Computed values

| Formula | Space group | Case | Functional | Remark | Result |
|---|---|---|---|---|---|
| gas-phase reaction InH2(OH) → InH + H2O | - | - | CCSD(T)//PBE0-D3(BJ) | not checked against measurements | ΔH_298K for the reaction 29.0 kJ/mol |
| Rh | No. 225 | open step along [11-2] on the (111) surface, vicinal (354), 10.7 Å terraces, step height 1 ML, no reconstruction, Rh site with CN = 10 for r_cut = 3.20 Å | DFT (PBEsol) | - | outward relaxation perpendicular to the vicinal surface relative to the bulk-terminated position 0.03 Å; mean bond-length relaxation (d − d_bulk)/d_bulk -0.2 %; centre of the occupied d band (εd − EF) -2.71 eV |
| beta-Ga2O3 | - | hydrogen at an interstitial site adjacent to a native oxygen interstitial, charge +1, at a 3-fold site of O, C1 symmetry, local vibrational mode: the 4th highest of 4, a bend or wag of H across its bond to O | DFT (r2SCAN) | - | KE(defect H)/KE(mode) 0.83; fractional contribution to the kinetic energy of the mode from one oxygen atom located 1.01 Å from the defect hydrogen 0.10; KE(defect O)/KE(mode) 0.02 |
| amorphous In-Zn oxide (In:Zn = 1:1) | - | O atom (bonded to 2 In and 3 Zn; 3.60 Å from the defect) at interstitial H (charge -1; as a hydroxyl; nearest metals Zn at 2.0 Å, In at 2.4 Å, In at 2.7 Å, In at 2.7 Å and In at 3.0 Å) | LAK on r²SCAN geometries | such values missed their lab check; a learned potential made the glass; metals trap two of the electrons, and in HSE06 such forms are almost never as stable as charge +1 | C_Q(¹⁷O) 2.97 MHz |
| Al(C2H5)2Cl/IrAl(110) with mixed Al/Ir termination | - | - | RPBE//rev-vdW-DF2 | the same calculation in rev-vdW-DF2 missed its lab check on binding energies | harmonic Gibbs free energy of adsorption at 10 Pa and 200 °C 0.73 eV; harmonic Gibbs free energy of adsorption at 10 Pa and 300 °C 1.03 eV; harmonic Gibbs free energy of adsorption at 10 Pa and 400 °C 1.32 eV |
| first transition state in SiGe etching by aqueous HF with H3O⁺, modeled as Si-Ge bond breaking in the Si(GeH3)(OH)2-GeH3 cluster | - | 3 further explicit waters, etchant at 1 mol/L, its parts already together, associative path; at this point: Si-F forms and H transfer | B3LYP-D4/C-PCM | - | Si(central)–Ge(leaving) bond length 2.430 Å; magnitude of the imaginary frequency ν‡ 148 cm⁻¹; silicon–fluorine separation along the forming bond 2.098 Å; angle between the forming bond and the leaving-group bond 176 ° |
| GaN(0001) (0.75 ML OH and 0.25 ML H2O filling the Ga top sites) + 7.6 HF adsorbed per nm² | - | A = 1.05 nm² per surface cell | HSE06//r²SCAN+rVV10 | a rebuilt layer, which a real surface needn't reach; the polar slab has an unscreened field; the starting surface has a lower form | valence band maximum of the slab's upper half relative to vacuum -8.07 eV; local LUMO energy in the slab's upper half (vacuum level as zero) -3.73 eV |
| amorphous InGaZnO4 | - | O atom (neighbours Ga at 1.86 Å (which has 4 O), In at 2.22 Å (4 O), In at 2.25 Å (6 O); 2.78 Å from the defect) at an O vacancy (charge +1; the missing O was bonded to 2 In and 2 Zn; nearest metals In at 2.1 Å, Zn at 2.4 Å, In at 2.4 Å, Zn at 2.8 Å and Zn at 3.8 Å) | DFT (r2SCAN) | not checked against measurements; a learned potential made the glass; it may ionize in a larger cell; this form is never the stable one in HSE06 | ¹⁷O Fermi contact term -123 MHz; smallest-magnitude ¹⁷O A-tensor principal component -115 MHz; principal ¹⁷O hyperfine coupling constant of intermediate magnitude -116 MHz; largest-magnitude principal component of the oxygen-17 hyperfine interaction -137 MHz |
| reaction Cu(hfac)(vtms)* → Cu(hfac)* + vtms* on Al-terminated θ-CuAl2(001) | - | hfac: hexafluoroacetylacetonate, vtms: vinyltrimethylsilane, SiC5H12 | harmonic transition-state theory on RPBE//rev-vdW-DF2 | it probably has a faster way to split; only an estimate, as no saddle converged | log10 k_fwd (s⁻¹) at 200 °C 4.0; log10 k_fwd (s⁻¹) at 300 °C 5.8; log10 k_fwd (s⁻¹) at 400 °C 7.0; log₁₀(k_−1/s⁻¹), reverse step, per site with θ = 1 for each reacting adsorbate, T = 300 °C -1.5; log10 γ at 300 °C, γ = reaction probability per gas-surface collision -3.0 |
| CO2 adsorbed on the Si-terminated NiSi2(111) surface | - | - | optB88-vdW//rev-vdW-DF2 | the same calculation in rev-vdW-DF2 missed its lab check | ΔE_ads (negative for stable adsorption) -0.30 eV; E_form (ref. H2O(g), CH4(g), H2(g)) 1.58 eV |
| gaseous Ru(NH3)⁺ | - | quartet, cation of: ammineruthenium | ωB97X-D3(BJ) | - | R_Ru–N 2.170 Å |
| cerium-doped HfO2 in the polar Pca2_1 phase, Ce on 6.25% of cation sites | - | (111) film, +1% biaxial strain, Hf30Ce2O64 SQS cell, single domain, axis 1 = long axis, axis 3 ∥ P (fluorite reference) | DFT (PBEsol) | not checked against measurements | d33,f (clamped film, out-of-plane) -1.78 pm/V |
| clean Ru(0001) | - | reaction CoCp(CO)2 → CoCp(CO)2* (between the inhibitors; CoCp(CO)2 = dicarbonyl(cyclopentadienyl)cobalt) at a full inhibitor layer of (dimethylamino)trimethylsilane (bound by SiMe3(NMe2) → SiC5H14N* + ½ H2; 1.9 per nm²), slab cell with a surface area of 1.57 nm² | r²SCAN+rVV10 | not checked against measurements; the inhibitors move aside, over an unknown barrier; the top may be a constrained point on the way into the layer | ΔETS (vs. separated reactants) 0.32 eV; activation energy Ea referenced to the adsorbed state 0.75 eV |
| a-In–Ga–Zn–O with cation ratio In:Ga:Zn = 2:1:3 | - | O atom (bonded to 1 In and 3 Zn; 2.74 Å from the defect) at an O vacancy (charge +2; the missing O was bonded to 2 In and 2 Zn; nearest metals Zn at 2.5 Å, Zn at 2.5 Å, In at 2.5 Å, In at 3.0 Å and Zn at 3.1 Å) | LAK on r²SCAN geometries | such values missed their lab check; a learned potential made the glass | C_Q(¹⁷O) -2.85 MHz |
| amorphous In2O3 | - | O atom (bonded to 4 In; 3.33 Å from the defect) at an O vacancy (charge 0; the missing O was bonded to 4 In; nearest metals In at 1.6 Å, In at 2.1 Å, In at 2.1 Å and In at 2.7 Å) | LAK on r²SCAN geometries | such values missed their lab check; a learned potential made the glass; it may ionize in a larger cell | C_Q(¹⁷O) 1.69 MHz |
| gas-phase reaction Ir(iPr-amd)(CO)2 + H2 → IrH(CO)2 + HiPr-amd | - | iPr-amd: N,N'-diisopropylacetamidinato | transition-state theory on ωB97M(2)//PBE0-D3(BJ) | not checked against measurements; the saddle lies below the separated products; oxidative addition wasn't searched | log10 of the rate per molecule in s⁻¹ at a co-reactant partial pressure of 100 Pa and 200 °C -11.7; log10 of the rate per molecule in s⁻¹ at a co-reactant partial pressure of 100 Pa and 300 °C -7.7; log10 of the rate per molecule in s⁻¹ at a co-reactant partial pressure of 100 Pa and 400 °C -5.0 |
| *Al(N(CH3)2)3 + *TiI4 → *Al(N(CH3)2)3I + *TiI3 step over the Al-terminated γ-TiAl (110) facet | - | - | harmonic transition-state theory on RPBE//rev-vdW-DF2 | may include the slab's own magnetism; the program warned about an electronic state; close to its periodic image, so may depend on the cell's size | log₁₀(k_−1/s⁻¹), reverse step, per site with θ = 1 for each reacting adsorbate, T = 300 °C 6.6 |
| atomic H adsorbed on Si-terminated hexagonal MoSi2(10-11) | - | - | r²SCAN+rVV10//rev-vdW-DF2 | the same calculation in rev-vdW-DF2 missed its lab check | reaction energy of formation from gaseous H2 -0.56 eV |
| clean Cu(111) | - | C atom (bonded to H and 2 C; one of 5 alike) of intact adsorbed aniline, adsorption density 1.14 nm⁻² | r²SCAN ΔSCF on r²SCAN+rVV10 geometries | not checked against measurements | C 1s CLS after adding the surface's pre-adsorption work function (ref. C in gas-phase aniline, bonded to H and 2 C, non-H neighbours at 1.39 and 1.40 Å) -0.40 eV; initial-state part of the C 1s shift (relative to C bonded to H and 2 C in gaseous aniline, 1.39 and 1.40 Å from its heavy neighbours, after adding the adsorbate-free surface's work function) 1.96 eV; final-state (screening) part of the C 1s shift (relative to C bonded to H and 2 C in gaseous aniline, 1.39 and 1.40 Å from its heavy neighbours, after adding the adsorbate-free surface's work function) -2.36 eV |
| Sc/F co-substituted polar orthorhombic Hf0.5Zr0.5O2, Sc at 6.25% of the cation sublattice and F at 3.12% of the anion sublattice | - | unstressed, one Hf15Zr15Sc2O62F2 special quasi-random structure, single-domain, long axis labelled 1, positive 3 along the polarization relative to the fluorite parent phase | r²SCAN+rVV10 | not checked against measurements | elastic modulus C44 91 GPa; elastic modulus C55 92 GPa; elastic modulus C66 129 GPa |
| aqueous oxidation of the Ge-Ge bond of GeH2(GeH3)-GeH3 (a cluster model of germanium) by H2O2 with HCl | - | 3 additional explicit water molecules, 1 M preassociated etchant, single-step oxidation | r²SCAN-D4/SMD//B3LYP-D4 | this method missed its lab check | Gibbs energy change ΔG for forming the prereaction complex from the separated reactants at 25 °C 29.4 kJ/mol; Gibbs energy of the transition state relative to the separated reactants (2 Ge-O bonds form, Ge-Ge breaks, O-O breaks and H transfer, 25 °C) 102.6 kJ/mol; Gibbs free energy of the product complex relative to the separated reactants at 25 °C -330.0 kJ/mol |
| amorphous SiO2 surface with an OH density of 4.1 nm⁻² | - | bis(cyclopentadienyl)dihydridomolybdenum adsorbed on a full inhibitor layer of (dimethylamino)trimethylsilane (bound by SiMe3(NMe2) + H* → SiC3H9* + C2H7N; 2.8 per nm²), lateral cell area 1.45 nm², under 10 Pa of gas | transition-state theory on rev-vdW-DF2//r²SCAN+rVV10 | not checked against measurements; one patch of a glass that a learned potential made; the slab has a lower form; with estimated vibrations | log10 of the equilibrium site occupancy (fraction of sites) by the intact molecule at 250 °C, neglecting reactions -9.0 |
| Sr2ZrO4 member of the Ruddlesden-Popper homologous series | - | (001)-oriented single-domain P42/ncm film, misfit strain um = 0%, parent RP axes ordered a ≤ b, 0 K, fixed-strain boundary conditions | DFT (PBEsol) | not checked against measurements | average static dielectric constant 23.3; out-of-plane static dielectric constant 15.4; a-axis static dielectric constant 27.3; b-axis static dielectric constant 27.3; static εr along c 15.4 |
| MoAl5 | No. 167 | off-center Cl on Al's site, 18e sublattice of Al | PBEsol + defect scattering theory | not checked against measurements | orientationally averaged specific residual resistivity (dilute limit) 23.5 μΩ cm per at.% |